First-principles data

HSE06 predicts that Si_i in Mg3CdTe4 [P-43m, cubic] (chemically ordered alloy) (remark: a lower state may be missing; a charge may not be stable; this method missed its lab check on levels) has an emission FWHM at 300 K for hole capture in charge state 0 of 0.37 eV.
HSE06 predicts that Pd on Ta's site in ferroelectric LiTaO3 [R3c] (remark: a charge may not be stable) has an emission FWHM at 300 K for hole capture in charge state -2 of 0.74 eV.
DD-RSH-CAM predicts that Ge_P in InAl3P4 [P-43m, cubic] (chemically ordered alloy) (remark: this method missed its lab check on levels) has a full width at half maximum of the emission band at 300 K for electron capture at charge 0 of 0.33 eV.
DD-RSH-CAM predicts that Ru_Ga in GaAlSb2 [P-4m2, tetragonal] (chemically ordered alloy) has an emission FWHM at 300 K for hole capture in charge state -1 of 0.22 eV.